Calculated properties

compound; space group; case; functional; calculated band gap [eV]
NiPtFe₂(100) surface; I4/mmm, No. 139; 3.6 Å slab; PBEsol+DMFT; 0.00